First-principles data

Rb4SeTe (R-3m) | DFT-PBEsol | volume: 45.8 Å³ per atom